r²SCAN+rVV10 run on C₇H₆N₆O₆ [P1̄] finished: electrons per atom (filled shells, N 2p) = 2.9, band centre from the valence band top (filled shells, N 2p) = -5.96 eV